Compound	Symmetry	Case	Theory	Result
Ta7Co6 μ phase	-	at 3 GPa	r²SCAN	mean density of states in a window of roughly ±0.4 eV centred on EF 0.958 states/eV per atom
monoclinic Np1 Si1	P21/m, #11	+1.5% biaxial strain in the (100) plane	PBEsol+SOC	mean density of states in a window of roughly ±0.4 eV centred on EF 2.143 states/eV per atom; maximum local spin moment 2.779 μ_B; maximum absolute local orbital moment 1.761 μ_B
tetragonal Al1 Co2 Sn1	P4/mmm, #123	P4/mmm order with 33% unlike pairs	PBEsol	mean density of states in a window of roughly ±0.4 eV centred on EF 0.543 states/eV per atom; spin polarisation near the Fermi level 3.58 %; maximum local spin moment 0.651 μ_B; energy relative to the P4/mmm ordering with 67% unlike pairs 8.454 meV per atom
monoclinic S4 Sn3 Te4 Ti1	C2, #5	-	PBEsol	mean density of states in a window of roughly ±0.4 eV centred on EF 0.412 states/eV per atom